First-principles data

interstitial-type Ga defect near the boundary of non-crystalline HfO2 on non-crystalline InGaZn4O7, 4.0 Å into the amorphous InGaZn4O7 from interface 2, bonded to 5 O at charge +3
functional: TASK
remark: one site in one model; shallow levels aren't counted; includes a wider rearrangement of the stack
stable charge state q for any E_F in the a-InGaZn4O7 gap: 3 e

In on Al's site near the interface of amorphous Al2O3 on amorphous InGaZn4O7, 1.7 Å into the amorphous Al2O3 from interface 2, at a site bonded to 5 O
functional: HSE06 hybrid DFT
remark: one site in one model; shallow levels aren't counted
stable charge state q for any E_F in the a-InGaZn4O7 gap: 0.00 e